We ran r2SCAN+rVV10 on a free-standing (011) film of 8 cation layers cut from polar orthorhombic (Pca21) HfO2 (polar axis c, at -3% biaxial strain, bare) (remark: not checked against measurements; it may have no barrier to the lower form; only metastable) and found that its layer-averaged cation Bader charge (cation layer 7, numbered from the positive face of the polarisation) is 2.63 e and its layer-averaged cation Bader charge (cation layer 8, numbered from the positive face of the polarisation) is 2.60 e.
We ran r2SCAN+rVV10 on a substrate-free ZrO₂ film with a thickness of 8 cation layers, cut parallel to the (111) plane of the polar Pca21 crystal (polar axis [001], no adsorbates) (remark: not checked against measurements) and found that its layer-averaged cation Bader charge (cation layer 7, numbered from the positive face of the polarisation) is 2.69 e and its layer-averaged cation Bader charge (cation layer 8, numbered from the positive face of the polarisation) is 2.65 e.